Computed values

Formula, Space group, Functional, Volume per atom [Å³ per atom]
Ca2Ni3Rh, R-3m, r²SCAN, 15.6